| Compound | Space group | System | Theory | Remark | Spin-spin dipolar zero-field splitting parameter D [MHz] | Absolute value of the rhombic ZFS parameter E (spin-spin part) [MHz] |
|---|---|---|---|---|---|---|
| 4H-silicon carbide | - | V_Si–O_C complex, 4H polytype, charge +1, spin 3/2, on the hexagonal site of C and the quasi-cubic site of Si, about Cs symmetry | DD-PBE0 on HSE06 geometries | such values missed their lab check; a state with opposed spins is lower; not HSE06's ground state; not corrected for spin contamination; values under 150 MHz may be the supercell's | 1296 | 1 |
| anatase titanium dioxide | I4₁/amd | V_Ti defect, charge 0, spin 1, about C1 symmetry | HSE06 | such values missed their lab check; the state is in doubt; not corrected for spin contamination; values under 150 MHz may be the supercell's | 57268 | 105 |
| monoclinic gallium(III) oxide | - | Nᵢ defect, charge +1, spin 1, about Cs symmetry | r2SCAN on HSE06 geometries | such values missed their lab check; not corrected for spin contamination; values under 150 MHz may be the supercell's | 31009 | 95 |
| corundum (aluminum oxide) | - | Nᵢ defect, charge +1, spin 1, about C1 symmetry | HSE06 | such values missed their lab check; a lower, rearranged state exists; the ground state is unsure; not corrected for spin contamination | 33961 | 175 |
| C (carbon) | Fd-3m | Hᵢ–V_C complex, charge 0, spin 3/2, about C3v symmetry | PBEsol on HSE06 geometries | such values missed their lab check; a state with opposed spins is lower; not HSE06's ground state; not corrected for spin contamination | 1481 | 0.00 |
| diamond cubic silicon | - | V_Si–Sn_Si complex, charge 0, spin 1, about D3d symmetry | PBEsol on HSE06 geometries | such values missed their lab check; the ground state is unsure; not corrected for spin contamination; values under 150 MHz may be the supercell's | 135 | 0.00 |
| β-Si3N4 | P63/m | B on Si's site next to C on Si's site, charge +1, spin 1, about Cs symmetry | HSE06 | such values missed their lab check; not corrected for spin contamination | 41427 | 190 |
| MgO (magnesium oxide) | Fm-3m | N_O defect, charge +1, spin 1, about D3d symmetry | r2SCAN on HSE06 geometries | such values missed their lab check; not corrected for spin contamination | 34460 | 0.00 |
| 2H-aluminum nitride | - | Cᵢ defect, charge 0, spin 1, about Cs symmetry | PBEsol on HSE06 geometries | such values missed their lab check; the ground state is unsure; not corrected for spin contamination; values under 150 MHz may be the supercell's | 10189 | 9 |
| wurtzite ZnO | P63mc | interstitial N, charge +1, spin 1, about Cs symmetry | PBEsol on HSE06 geometries | such values missed their lab check; not corrected for spin contamination | 26571 | 188 |
| alpha-quartz SiO2 | P3221 | C on O's site next to Ga on Si's site, charge -1, spin 1, about C1 symmetry | HSE06 | such values missed their lab check; not corrected for spin contamination | 23041 | 309 |
| rutile germania | P4₂/mnm | V_Ge defect, charge 0, spin 1, about Cs symmetry | PBEsol on HSE06 geometries | such values missed their lab check; a lower, rearranged state exists; the state is in doubt; the ground state is unsure; not corrected for spin contamination; values under 150 MHz may be the supercell's | 43170 | 20 |
| bixbyite indium(III) oxide | Ia-3 | N_O defect, charge +3, spin 1, about C1 symmetry | DD-PBE0 on HSE06 geometries | such values missed their lab check; not corrected for spin contamination | 35102 | 281 |
| rutile tin dioxide | P4₂/mnm | N_O defect, charge +3, spin 1, about C1 symmetry | DD-PBE0 on HSE06 geometries | such values missed their lab check; this charge is never the stable one; not corrected for spin contamination | 33215 | 449 |
| cubic yttria | - | N_O defect, charge +3, spin 1, about C1 symmetry | DD-PBE0 on HSE06 geometries | such values missed their lab check; this charge is never the stable one; not corrected for spin contamination | 37237 | 247 |
| zinc-blende gallium phosphide | F-43m | V_P–V_Ga complex, charge +2, spin 1, about Cs symmetry | r2SCAN on HSE06 geometries | such values missed their lab check; not corrected for spin contamination; values under 150 MHz may be the supercell's | 781 | 102 |
| monoclinic HfO2 | P21/c | N on O's site next to N on O's site, charge +2, spin 1, on the O site with 3 Hf at a mean 2.08 Å and the O site with 3 Hf at a mean 2.08 Å, about C1 symmetry | DD-PBE0 on HSE06 geometries | such values missed their lab check; not corrected for spin contamination; values under 150 MHz may be the supercell's | 18225 | 84 |
| c-boron nitride | - | V_N–V_B complex, charge +2, spin 1, about C3v symmetry | DD-PBE0 on HSE06 geometries | such values missed their lab check; not corrected for spin contamination | 3989 | 0.00 |